According to HISS+SOC, Al2GaInNSb3 (Amm2, no. 38) has a volume of 27.1 Å³ per atom.